Simulation summary

calcium squarate (C2/m, no. 12), gap: HSE06, wavelength: 589, thickness: 500 by r²SCAN => theoretical Kane energy at the minimum direct band gap 0.00 eV